Computed values

According to PBEsol on HSE06 geometries, Sr on Hf's site next to interstitial Cu in monoclinic HfO2 (P21/c) (charge 0, spin 1/2, about C1 symmetry, nucleus: Sr with 7 O at 2.27 to 2.48 Å, part of the defect, 3.04 Å from the atom with the most spin) has an electric quadrupole coupling constant of strontium-87 of 47.3 MHz and a Voronoi spin population of the atom of -0.001 electrons. At the LAK on r²SCAN geometries level, an O atom (neighbours Zn at 2.03 Å (which has 4 O), In at 2.09 Å (4 O), In at 2.11 Å (5 O); 2.53 Å from the defect) at an O vacancy holding one H (charge +1; as H on metal; the missing O was bonded to 2 In and 1 Zn; nearest metals Zn at 1.8 Å, In at 2.0 Å, In at 2.3 Å, In at 3.2 Å and Zn at 3.5 Å) in a-InZnO (In:Zn = 1:2) (remark: such values missed their lab check; a learned potential made the glass; the sign means little, as η is near 1) shows a C_Q(¹⁷O) of -5.11 MHz and a η (EFG) of 0.94. At the PBEsol on HSE06 geometries level, interstitial H (charge -1; 7.9 Å into the Si0.5Ge0.5 from the interface; nearest its centre are H at 0.0 Å, Si at 1.6 Å and Si at 2.4 Å) in a stack of SiO₂ on the (001) surface of Si₀.₅Ge₀.₅ constrained in plane to the silicon lattice (remark: atoms' shifts narrowly missed their lab check; one small model of the interface; the alloy is an ordered stand-in) shows a defect-induced initial-state ΔEB(Si 2p) for one atom at a distance of 1.6 Å from the defect center of -0.47 eV, a defect-induced initial-state ΔEB(Si 2p) for one atom at a distance of 2.4 Å from the defect center of -0.30 eV, a defect-induced initial-state ΔEB(Ge 2p) for one atom at a distance of 2.5 Å from the defect center of -0.30 eV, a defect-induced initial-state ΔEB(Ge 2p) for one atom at a distance of 2.6 Å from the defect center of -0.31 eV, a defect-induced initial-state ΔEB(Si 2p) for one atom at a distance of 2.6 Å from the defect center of -0.43 eV and a defect-induced initial-state ΔEB(Ge 2p) for one atom at a distance of 2.7 Å from the defect center of -0.36 eV. According to HISS, a Zr atom occupying a Si lattice site paired with a Si vacancy in low quartz (SiO₂) (total magnetization (μB): 0 for q = -2, 1 for q = -3, metastable minimum for q = -2) (remark: it has rearranged away from the named sites; the same atoms are lower as another defect; a lower electronic state was found; one charge is never the lowest (negative U); an unsure charge correction; such values missed their lab check) has an energy released on relaxing charge state -2 from the equilibrium geometry of charge state -3 to its own of 3.70 eV and an energy released on relaxing charge state -3 from the equilibrium geometry of charge state -2 to its own of 4.92 eV.